Calculated properties

When rhombohedral Au3NbSe3S (R3m, rhombohedral) is calculated with DFT-PBE, the mean electron mass is 0.21 electron masses.
When monoclinic MgZn2CdO4 (Pm, monoclinic) is calculated with DFT-PBE, the mean electron mass is 0.16 electron masses.
We ran DFT (LDA) on orthorhombic Sb2SeSI2 (Pmc21, orthorhombic) and found that its mean electron mass is 0.30 electron masses.
We ran optB88-vdW on orthorhombic BaSrZrTiO6 (Pmmm, orthorhombic) and found that its mean electron mass is 0.59 electron masses.
We ran optB88-vdW on a 2D slab of CdGeBr4Cl2 and found that its mean electron mass is 1.91 electron masses.
We ran PBE+D3(BJ) on a 2D slab of rhombohedral BiInSe3 (R3m, rhombohedral) (2-layer) (remark: doubtful) and found that its mean electron mass is 0.15 electron masses.
We ran TPSS on Pb3S2Se (P-3m1) (remark: doubtful: the gap is so narrow that the bands may be inverted) and found that its mean electron mass is 0.12 electron masses.
We ran DFT-PBE on triclinic AlIn3Ga2N6 (P1, triclinic) and found that its mean electron mass is 0.10 electron masses.
When a 2D slab of beta-ZrNI (1-layer) is calculated with PBE+D3(BJ), the mean electron mass is 0.62 electron masses.
We ran DFT (LDA) on ZnCdC2O6 (R-3) and found that its mean electron mass is 0.74 electron masses.
When monoclinic Zn6TeS2Se3 (C2, monoclinic) is calculated with PBE+D3, the mean electron mass is 0.11 electron masses.
We ran BLYP on monoclinic MgCdZnO3 (P21/m, monoclinic) and found that its mean electron mass is 0.21 electron masses.
We ran DFT-PBE on monoclinic Ti3VO8 (Cm, monoclinic) (remark: doubtful) and found that its mean electron mass is 5.04 electron masses.
We ran DFT-PBEsol on tetragonal BaPbSr2Hf4O12 (I4/mmm, tetragonal) and found that its mean electron mass is 0.79 electron masses.
We ran DFT-PBEsol on ZnCdTi3O8 (R3m) and found that its mean electron mass is 0.63 electron masses.
We ran r²SCAN+D4 on monoclinic InGa5Te6 (Cm, monoclinic) and found that its mean electron mass is 0.22 electron masses.
When orthorhombic Ga3AlP3Sb (Pmm2, orthorhombic) is calculated with PW91 (remark: doubtful), the mean electron mass is 0.17 electron masses.
We ran mBJ on K2Li2HfTiN4 (I-42m) and found that its mean electron mass is 1.19 electron masses.
We ran DFT (r2SCAN) on a sheet of ZrSn2Se5S and found that its mean electron mass is 0.56 electron masses.
We ran PBE+D3(BJ) on a 2D slab of rhombohedral InSbSeTe2 (R3m, rhombohedral) (1-layer) and found that its mean electron mass is 0.29 electron masses.
We ran GLLB-SC on monoclinic Zn3STe2 (Cm, monoclinic) and found that its mean electron mass is 0.13 electron masses.
We ran DFT-PBEsol on orthorhombic Pb2ZrTiO6 (Amm2, orthorhombic) (remark: doubtful) and found that its mean electron mass is 0.31 electron masses.
When a 2D slab of hexagonal WS2 (P63/mmc, hexagonal) (2-layer) is calculated with rev-vdW-DF2, the mean electron mass is 0.60 electron masses.
When a 2D slab of trigonal Sn2GeSe6 (P-31m, trigonal) (2-layer) is calculated with PBEsol+D3, the mean electron mass is 0.28 electron masses.
When tetragonal Ba2WTeO8 (I-4, tetragonal) is calculated with DFT-PBEsol, the mean electron mass is 0.92 electron masses.
We ran vdW-DF on a sheet of SnSSe (Cm) (2 layers) (remark: doubtful) and found that its mean electron mass is 0.35 electron masses.
When 2H-SnS2 is calculated with PBE+D3(BJ), the mean electron mass is 0.39 electron masses.
When triclinic Li4SnGe3N4O4 (P1, triclinic) is calculated with DFT-PBEsol, the mean electron mass is 0.38 electron masses.
When monoclinic Mg2Zn3CdO6 (Cm, monoclinic) is calculated with DFT (LDA), the mean electron mass is 0.21 electron masses.
When a sheet of rhombohedral Bi2Te3 (R-3m) (2 layers) is calculated with DFT-PBEsol, the mean electron mass is 0.08 electron masses.
We ran DFT (LDA) on monoclinic Hf3ZrO8 (P21, monoclinic) and found that its mean electron mass is 1.33 electron masses.
We ran DFT-PBEsol on monoclinic CaMgO4 (P21/c, monoclinic) (remark: doubtful) and found that its mean electron mass is 2.37 electron masses.